DFT results

Ti4SnC2Se (P-6m2) by GGA-PBEsol -> electronic density of states near the Fermi level (within about 0.2 eV) 0.434 states/eV per atom
molybdenum diarsenide (Cmc2<sub>1</sub>), -1% biaxial strain parallel to (001) by r²SCAN -> electronic density of states near the Fermi level (within about 0.2 eV) 0.167 states/eV per atom, total energy per atom referenced to zero strain 3.424 meV atom⁻¹, avg. in-plane stress (+ = tension) -3.133 GPa